First-principles data

crystal & system & method & remark & infrared intensity (per cell, summed over both in-plane directions) [km/mol] \\
\hline
α-cristobalite SiO₂(101) slab bearing 4.9 single silanols (≡Si-OH) per square nanometer of surface & band of the Hf-O stretch of OH bonded to Hf (mixed with the bend of OH bonded to Hf; the higher in wavenumber of 2 such; one mode per cell) at the reacting site before the step Hf-O-H* + ZrCl4 → Hf-O-ZrCl3* + HCl (earlier: HfCl4 binds at O-H and loses Cl as HCl, then H2O replaces the grafted group's Cl with OH, releasing HCl (three times)), cell area 1.6 nm² & PBEsol & not checked against measurements; less sure, as it couples to atoms that were held; rough, from few k-points & 120 \\